| Crystal | Case | Functional | Remark | Result |
|---|---|---|---|---|
| low-cristobalite SiO2(101) (single-silanol coverage: 4.9 nm⁻²) | band of the Si-O stretch of OH bonded to Si (mixed with the bend of OH bonded to Si; motion of the slab's own bonds; 5 modes per cell) at the reacting site before the step Zn-O-H* + HfCl4 → Zn-O-HfCl3* + HCl (earlier: ZnMe2 binds at O-H and loses Me as CH4, then H2O replaces the grafted group's Me with OH, releasing CH4), 1.6 nm² cell | r²SCAN+rVV10 | such values missed their lab check in r2SCAN+rVV10 | intensity-weighted centroid of the harmonic frequencies 930 1/cm; harmonic frequency ω of the deuterated analog (D for H) 916 1/cm |
| Al(CH3)2Cp adsorbed on Al-terminated D023-ZrAl3(110) | - | rev-vdW-DF2 | some starts fell apart, so it may be short-lived | ΔE_ZPE,ads 0 eV; q_ads (Bader) -1.17 e; ΔΦ_ads at an area of 1.47 nm² per adsorbate -0.50 eV; ω_max of the adsorbate (harmonic) 3125 1/cm |
| O vacancy near the interface of Hf0.5Zr0.5O2/SiO2 on Si(001) | 2.2 Å into the amorphous SiO2 from interface 4, the lower (001) face of Si against SiO2, at a site bonded to 2 Si | HSE06 hybrid DFT | one site in one model; one charge is only metastable; this method missed its lab check; includes rebonding | configuration coordinate displacement ΔQ for the +1/0 transition 11.7 amu^½ Å |
| amorphous oxide with a metal composition of In:Ga:Zn = 2:1:1 | O atom (bonded to 3 In; 2.69 Å from the defect) at an O vacancy holding two H (charge 0; as two H on metals; the missing O was bonded to 3 In; nearest metals In at 1.9 Å, In at 2.1 Å, In at 2.3 Å, In at 3.1 Å and Ga at 3.4 Å) | r2SCAN meta-GGA | not checked against measurements; a learned potential made the glass; with the core hole its sign may differ | ΔE_B(O 1s, initial state) with respect to the pristine-film O average -0.80 eV; initial-state oxygen 1s core-electron binding energy minus that of the same atom without the defect 0.10 eV |
| Σ3 (111)[1-10] symmetric tilt CSL boundary in CsCl-type RhAl with Al substituted by Sn | one solute atom per 0.61 nm² | DFT (PBEsol) | not checked against measurements | solute binding energy at the most stable site relative to a substitutional site in bulk RhAl, negative if bound -0.71 eV |
| amorphous oxide with a metal composition of In:Ga:Zn = 3:2:1 | Zn atom (bonded to 4 O; to 5 O without the defect; 2.32 Å from the defect) at an O vacancy (charge 0; the missing O was bonded to 1 Ga and 3 Zn; nearest metals Zn at 1.6 Å, Ga at 1.7 Å, Zn at 2.3 Å, Zn at 2.5 Å and In at 3.2 Å) | LAK on r²SCAN geometries | such values missed their lab check; a learned potential made the glass | ⁶⁷Zn NMR quadrupolar coupling parameter C_Q 32.4 MHz |
| the reaction Ta(CH3)3Cl2* → Ta(CH3)2Cl2* + CH3* on Si-terminated TaSi2(10-12) precovered with 17.7 Ta per nm² | 1.53 nm² cell | optB88-vdW//rev-vdW-DF2 | the same calculation in rev-vdW-DF2 missed its lab check on clean surfaces' barriers; the layer has a lower arrangement that the search missed; the surface itself rearranges; the saddle is mainly another motion than the bond's breaking | E_TS − E(gas-phase reactant) -4.61 eV; TS energy shift, covered minus clean surface, gas-referenced -3.81 eV |
| amorphous In-Ga-Zn oxide (In:Ga:Zn = 1:2:1) | In atom (bonded to 4 O; 3.86 Å from the defect) at an O vacancy (charge 0; the missing O was bonded to 1 In and 2 Ga; nearest metals Ga at 1.5 Å, Ga at 1.8 Å, In at 2.9 Å, In at 2.9 Å and Zn at 3.2 Å) | r2SCAN meta-GGA | such values missed their lab check, which had only other elements; a learned potential made the glass | C_Q (e²qQ/h) of ¹¹⁵In 193 MHz; η (EFG) 0.72 |
| substitutional Nb at a lattice site 1.7 Å below the ferromagnetic Ni(100) surface | - | BEEF-vdW on rescaled rev-vdW-DF2 geometries | the same calculation in rev-vdW-DF2 missed its lab check on pure metals | formation energy of substitutional Nb on the Ni site, referenced to solid Nb and ferromagnetic solid Ni -0.90 eV; segregation energy ΔE_seg referenced to a like site 5.2 Å beneath the surface (negative values favour this site) -0.22 eV |
| the aqueous cleavage of the Si-C bond of Si(OH)2F-CH3 (a cluster model of a low-k organosilicate) by OH⁻ with N(CH3)4⁺ | 3 further explicit waters, etchant at 1 mol/L, its parts already together, associative path | ωB97M-V/SMD//B3LYP-D4 | this method missed its lab check; B3LYP-D4 and ωB97M-V disagree, so the saddle may be misplaced | gas-phase electronic term ΔE‡_gas of the Gibbs energy of activation at 25 °C 146.7 kJ/mol; implicit-solvent correction to the activation free energy at 25 °C -7.4 kJ/mol; ZPE part of the Gibbs barrier (25 °C) -12.0 kJ/mol; thermal enthalpy contribution to ΔG‡ at 25 °C -1.8 kJ/mol; −TΔ‡S (25 °C) 4.4 kJ/mol |
| gas-phase formation of WBr4I and SiH2BrI from WBr5 and SiH2I2 via ligand exchange | - | r²SCAN-D4//ωB97X-D3(BJ) | not checked against measurements; strong spin-orbit coupling is left out | ΔH of reaction at 298 K -8.2 kJ/mol |
| shorted capacitor of wurtzite Al0.67Sc0.33N (0001) on Pt(111) and under Zr-ended ZrN(111) | 8 cation planes thick, ordered alloy with zigzag chains of the rarer cation, fcc Pt and rock-salt ZrN strained to fit the film, abrupt single-domain model | RPBE on r²SCAN+rVV10 geometries | not checked against measurements; such voltages were far off in lab checks, mostly with the wrong sign | built-in bias from the top-minus-bottom electron barrier difference at zero electric displacement -1.15 V |